r2SCAN on HSE06 geometries gives a tungsten substitutional on hafnium paired with a hydrogen interstitial defect (W_{Hf}–H_{i}) in ZrHfO4 in Pc (polar orthorhombic phase, Hf and Zr in alternate (001) planes, charge +1, spin 1, about C1 symmetry, nucleus: Zr with 7 O at 2.03 to 2.27 Å, 3.37 Å from the atom with the most spin) (remark: hardly checked against measurements for such a metal; the isotropic part lacks core polarization; in a test radical the isotropic part was over 25% off the all-electron value) an axial ⁹¹Zr hyperfine coupling b (A∥ = a + 2b) of -0.29 MHz.

r2SCAN ΔSCF on HSE06 geometries predicts that a Si atom (bonded to 4 Si at 2.35 to 2.37 Å; 2.9 Å from the defect's centre; 7.6 Å into the Si0.75Ge0.25 from the interface) at interstitial H (charge -1; 7.7 Å into the Si0.75Ge0.25 from the interface) in a stack of Si pseudomorphically strained on Si0.75Ge0.25(001) (remark: atoms' shifts narrowly missed their lab check; one small model of the interface; the frozen core made Si's shifts 12% too large in test molecules) has a core-level Si 2p binding-energy shift (relative to the mean line inside the Si0.75Ge0.25 without the defect) of -0.29 eV.

GGA-PBEsol predicts that Ge/Ce co-substituted Hf0.5Zr0.5O2 (monoclinic, P21/c) with cation fractions of 6.25% and 6.25%, respectively (stress-free, one quasi-random Hf14Zr14Ge2Ce2O64 cell) (remark: not checked against measurements) has an energy relative to the polar Pca21 phase of -37.3 meV per formula unit.

ωB97M-V//ωB97X-D3(BJ) gives Al(CH3)ClI + HI → AlClI2 + CH4 (gas-phase protonolysis) a Eckart tunneling factor at the highest transition state (100 °C) of 1.6, a Eckart tunneling factor at the highest transition state (200 °C) of 1.3, a Eckart tunneling factor at the highest transition state (300 °C) of 1.2 and a Eckart tunneling factor at the highest transition state (400 °C) of 1.1.

DLPNO-CCSD(T)/CBS//B3LYP-D4 plus ωB97M-V/SMD solvation with no outer waters and a literature proton hydration energy gives the aqueous equilibrium [Pb(SO4)(H2O)3] ⇌ [Pb(SO4)(OH)(H2O)]⁻ + H2O + H⁺ (ligand, in any protonation state: sulfate) (remark: the same calculation in ωB97M-V/SMD missed its lab check; the method's mean absolute error on like measurements is 4.4 log units) a pKa at 25 °C of 7.9.

PBEsol on rescaled r2SCAN geometries gives a freestanding 0.74-nm-thick (111)-oriented thin film of Mo3Si in Pm-3n (11 atomic layers, both faces Si-terminated) a density of states at the Fermi level of 0.836 states/(eV atom).

r2SCAN on HSE06 geometries gives Au on Si's site next to interstitial Na in diamond cubic Si in Fd-3m (charge -1, spin 1/2, about C1 symmetry, nucleus: Si with 4 Si at 2.33 to 2.36 Å, 5.94 Å from the atom with the most spin) (remark: the isotropic part lacks core polarization) an isotropic ²⁹Si hyperfine coupling a of -25.4 MHz and an axial ²⁹Si hyperfine coupling b (A∥ = a + 2b) of -3.71 MHz.

rev-vdW-DF2 gives the band of the antisymmetric Si-O stretch of O bonded to C and Si (mixed with the O-C stretch of CH3 bonded to O; 2 modes per cell) at the reacting site after the step O-H* + Si(nPr)(OMe)3 → O-Si(OMe)3* + C3H8 on α-cristobalite SiO2(101) with 4.9 single silanols per nm² (1.6 nm² cell) (remark: such values missed their lab check in r2SCAN+rVV10; the product may have lower forms) a harmonic wavenumber (intensity-weighted mean) of 817 cm-1.

DD-PBE0 on HSE06 geometries predicts that a rhodium substitutional on zinc (RhZn) in wurtzite ZnO (charge 0, spin 3/2, about C3v symmetry, nucleus: O with 3 Zn at 1.96 Å and 1 Rh at 2.12 Å, 2.12 Å from the atom with the most spin, mean of 3 alike) has an isotropic ¹⁷O hyperfine coupling a of -20.1 MHz, an axial ¹⁷O hyperfine coupling b (A∥ = a + 2b) of -4.63 MHz, a quadrupole coupling eQVzz/h of ¹⁷O of -0.36 MHz and a net spin on the atom (in its Voronoi cell) of 0.146 electrons.

r2SCAN+rVV10 on rescaled r2SCAN geometries gives the V_Si–P complex in TiSi2 in Fddd (remark: not checked against measurements; the lowest interstitial has a host atom off its site, which may take a high barrier to reach; in the undisturbed crystal it would dissolve less, bind to vacancies more strongly and perhaps move faster) a log10 of the vacancies per host atom needed to trap half of the P (100 °C) of -68.6, a log10 of the vacancies per host atom needed to trap half of the P (400 °C) of -37.8 and a log10 of the vacancies per host atom needed to trap half of the P (800 °C) of -23.5.

rev-vdW-DF2 gives the CF3C(O)CC(CF)O* → CC(O)CC(CF3)O* + F* step on the (101) face of Al/Cu-terminated θ-CuAl2 (remark: not checked against measurements) a reaction energy (each species adsorbed separately) of -2.18 eV.

r2SCAN+rVV10 predicts that the reaction CH3* → CH2* + H* (decomposition of an adsorbed fragment; the group's H moves to a surface P atom that is three or more bonds from its site, and its C atom bonds to a surface In atom that is two bonds from its site) at two bonded surface atoms (In-CH3 and P-H) on InP (110) surface, otherwise clean (1.47 nm² cell) has a length of the new H-P bond in the product of 1.41 Å and a length of the new C-In bond in the product of 2.27 Å.

RPBE on r2SCAN+rVV10 geometries gives (001)-oriented polar orthorhombic Hf0.5Zr0.5O2 (space group Pca2_1) between short-circuited (110)-oriented platinum electrodes (8 cation planes thick, ordered alloy, fcc Pt strained to fit the film, abrupt single-domain model, polarization counted from cubic fluorite) (remark: not checked against measurements; the electrode is strained by up to 5.7%; an electrode reconstructed) an out-of-plane electric field in the film (negative if it opposes the polarization) of 4.6 MV/cm.

DD-RSH-CAM predicts that a lead substitutional on carbon (PbC) in Si2CN4 in Aea2 (remark: spin-orbit coupling matters here, and is left out) has a transition level above valence band (+1/0) of 2.02 eV, a transition level below conduction band (+1/0) of 5.44 eV, a transition level above valence band (0/-1) of 3.68 eV, a transition level below conduction band (0/-1) of 3.78 eV, a transition level above valence band (-1/-2) of 4.33 eV and a transition level below conduction band (-1/-2) of 3.13 eV.

HSE gives a chromium substitutional on boron (CrB) in cubic BN (charge +1, spin 1, about Td symmetry, nucleus: B with 4 N at 1.55 to 1.57 Å, 4.44 Å from the atom with the most spin, mean of 12 alike) (remark: in a test radical the isotropic part was over 25% off the all-electron value) a principal ¹¹B hyperfine value (smallest in size) of -0.09 MHz, a principal ¹¹B hyperfine value (middle in size) of -0.15 MHz, a principal ¹¹B hyperfine value (largest in size) of 0.71 MHz and a core-polarization part of the isotropic ¹¹B hyperfine coupling of 0.00 MHz.

HSE06 on r2SCAN geometries gives rutile GeO2 (P42/mnm) with Sb on 6.25% of the Ge sites (2.2×10²¹ cm⁻³) (periodic array of neutral dopants, at the undoped r2SCAN lattice, no spin-orbit coupling) (remark: this method missed its lab check) a rise of the absorption edge (undoped host with as many electrons in rigid bands) of 1.897 eV, an optical effective mass (undoped host with as many electrons in rigid bands) of 0.531 m_e and a unscreened plasma energy (undoped host with as many electrons in rigid bands) of 2.41 eV.

r²SCAN predicts that an O atom (bonded to 1 In and 3 Zn; 3.03 Å from the defect) at an O vacancy holding two H (charge +2; as one H on metal and a hydroxyl; the missing O was bonded to 4 Zn; nearest metals Zn at 1.9 Å, Zn at 1.9 Å, Zn at 2.0 Å, Zn at 2.0 Å and Ga at 3.6 Å) in In-Ga-Zn oxide (amorphous, 5:1:6 metal atomic ratio) (remark: not checked against measurements; a learned potential made the glass; without the cell's charged background, about 0.2 eV higher per unit of positive charge; with the core hole its sign may differ) has an initial-state O 1s binding-energy shift (relative to its element's mean in the defect-free film) of 0.35 eV and an initial-state O 1s binding-energy shift (relative to the same atom without the defect) of 0.14 eV.

HSE06 at r2SCAN's lattice predicts that a carbon substitutional on oxygen paired with a fluorine substitutional on oxygen (CO–FO) in bixbyite In2O3 in Ia-3 (charge +1, C1 symmetry, local vibrational mode: the 2nd highest of 3) (remark: its lab check passed, but had no case like this; may lie within the host's longitudinal optical band) has a harmonic wavenumber of 690 cm-1.

binary-encounter-Bethe (BEB) theory on G0W0 levels//ωB97X-D3(BJ) predicts that gaseous AlMe2(OSiMe3) (name: dimethyl(trimethylsiloxo)aluminium) (remark: not checked against measurements) has a total electron-impact ionization cross section at 10 eV of 0.00343 Å², a total electron-impact ionization cross section at 12 eV of 0.623 Å², a total electron-impact ionization cross section at 15 eV of 3.06 Å², a total electron-impact ionization cross section at 20 eV of 8.93 Å², a total electron-impact ionization cross section at 30 eV of 17.0 Å² and a total electron-impact ionization cross section at 50 eV of 23.1 Å².

r2SCAN+rVV10//rev-vdW-DF2 gives CH3CH(CH3)OH on the DMBD-covered Ru(0001) surface (1.3 DMBD nm⁻²) (1.59 nm² cell, dmbd: 2,3-dimethylbutadiene) (remark: the same calculation in rev-vdW-DF2 missed its lab check on clean surfaces; the clean surface's cell may differ in width) a change in adsorption energy from the clean surface (positive if weaker) of 0.14 eV.

PBEsol ΔSCF on r2SCAN+rVV10 geometries predicts that an O atom (in OH; bonded to H, and to 2 La of the surface; accepting an H bond from O) of reacted H2O2 (split into 2 × OH (on La)) on La2O3(0001) (hexagonal phase, clean surface) (coverage 0.83 per nm²) (remark: its lab check passed, but had no case like this; the substrate's O line converged slowly; other products may be lower; a little less sure, as it converged slowly) has a core-level O 1s binding-energy shift (relative to the substrate's own line) of 1.83 eV.

r²SCAN gives a hafnium substitutional on germanium paired with a phosphorus substitutional on germanium (HfGe–PGe) in α-quartz GeO2 in P3_121 (charge +1, atom: P with 4 O at 1.52 to 1.55 Å, part of the defect) a Bader charge of P (ground state) of 3.82 e.

harmonic transition-state theory on r2SCAN+rVV10//rev-vdW-DF2 predicts that the reaction Al(CH3CH(CH2)CH3)2(EtCp)* → Al(CH3CH(CH2)CH3)(EtCp)* + CH3CH(CH2)CH3* on Al-terminated NiAl(100) (remark: the same calculation in rev-vdW-DF2 missed its lab check on barriers; no saddle was found on the path) has a log10 of the reaction probability per collision from the gas (300 °C) of 0.0.

r²SCAN gives an O atom (bonded to 2 In and 2 Zn; 3.48 Å from the defect) at an O vacancy (charge +2; the missing O was bonded to 1 In and 3 Zn; nearest metals Zn at 1.9 Å, Zn at 2.3 Å, In at 2.3 Å, Zn at 2.6 Å and Zn at 2.9 Å) in amorphous indium-zinc oxide (1:2 In:Zn) (remark: such values missed their lab check; a learned potential made the glass) a quadrupole coupling C_Q of ¹⁷O of -1.93 MHz and a field-gradient asymmetry η of 0.84.

r2SCAN+rVV10//rev-vdW-DF2 predicts that SiHCl3 on Ni/Si-terminated NiSi(111) with 0.6 iPr-dad nm⁻² preadsorbed (1.54 nm² cell, iPr-dad: 1,4-diisopropyl-1,4-diazabutadiene) (remark: the same calculation in rev-vdW-DF2 missed its lab check on clean surfaces; the clean surface's cell may differ in width) has a change in adsorption energy from the clean surface (positive if weaker) of -0.09 eV.

optB88-vdW//rev-vdW-DF2 predicts that H2O* on Rh(111) with C5H5 preadsorbed at 1.9 nm⁻² (1.57 nm² cell) (remark: the same calculation in rev-vdW-DF2 missed its lab check on clean surfaces) has an adsorption energy (negative if bound) of -0.46 eV.

RPBE gives diffusion of tungsten-site zirconium via tungsten vacancies in bcc W (path: the lowest for long-range travel) (remark: the same calculation in PBEsol missed its lab check) a migration volume (positive if pressure raises the barrier) of 0.7 Å³, a slope of the migration barrier with tensile biaxial strain in the (110) plane (minimum over orientations) of -72 meV/%, a slope of the migration barrier with tensile biaxial strain in the (110) plane (maximum over orientations) of 52 meV/%, a slope of the migration barrier with tensile strain under uniaxial stress along [100] (minimum over orientations) of -10 meV/% and a slope of the migration barrier with tensile strain under uniaxial stress along [100] (maximum over orientations) of 2 meV/%.

PBEsol (partly with r2SCAN force constants) + T-matrix and Boltzmann transport predicts that a tungsten substitutional on gallium (WGa) in α-GaN (charge +1, 2 unpaired electrons, no free-carrier scattering, 1e20 defects/cm³, averaged over directions) (remark: the same calculation in r2SCAN missed its lab check on dopants that give free carriers; the defect's scattering is probably a little low; leaves out scattering by the defect's spin or reorientation; from a small supercell, whose images affect the defect strongly) has a lattice thermal conductivity at 200 K of 118 W/(m K), a lattice thermal conductivity at 400 K of 71.6 W/(m K) and a lattice thermal conductivity at 600 K of 53.2 W/(m K).

ωB97M-V/SMD//B3LYP-D4 predicts that Ti–O bond cleavage in Ti(OH)F2-OTi(OH)3 (a cluster model of TiO2) by H3PO4 in aqueous solution (3 further explicit waters, etchant at 1 mol/L, a path on which the metal first binds the new group) (remark: this method missed its lab check; the change with temperature is unreliable; the metal has fewer neighbors than in many solids, so may react far more easily than its film; the metal may hold too few waters; ωB97M-V's barriers on metals are below measured ones; forms with a further bridge, which can be much lower, were left out) has a Gibbs energy barrier at 80 °C (largest rise from the reactants or any minimum reached first) of 56.1 kJ/mol, a log10 of the Eyring rate per bond in s⁻¹ (80 °C, 1 mol/L of etchant) of 4.6, a Gibbs energy barrier at 160 °C (largest rise from the reactants or any minimum reached first) of 57.2 kJ/mol and a log10 of the Eyring rate per bond in s⁻¹ (160 °C, 1 mol/L of etchant) of 6.1.

DD-RSH-CAM gives a gold interstitial defect (Au_{i}) in B-Nb2O5 in C2/c (remark: this charge state isn't settled) a distance from the Au atom to its nearest neighbour, O (charge +5) of 1.92 Å, a distance from the Au atom to its nearest neighbour, O (charge +3) of 1.96 Å and a distance from the Au atom to its nearest neighbour, O (charge +1) of 2.03 Å.

HSE gives B on Si's site next to a vacancy of N in beta-Si3N4 in P63/m (on the N site with 3 Si neighbours at a mean 1.73 Å, net spin 1 μB at charge -1 and 0 μB at charge -2) (remark: one charge is never the lowest (negative U); the pair isn't bound at some charges; such energies were too low in their lab check) a vertical photoionization energy (electron release from charge -2) of 3.20 eV and a vertical emission energy if radiative (hole capture at charge -2) of 2.57 eV.

HSE gives O vacancy with added F near the amorphous La2O3/amorphous SiO2 interface (1.8 Å into the amorphous La2O3 from interface 1) (remark: one site in one model; shallow levels aren't counted; includes a wider rearrangement of the stack) a stable charge with the Fermi level at the VBM of amorphous La2O3 of 3 e and a stable charge with the Fermi level at the CBM of amorphous La2O3 of -1 e.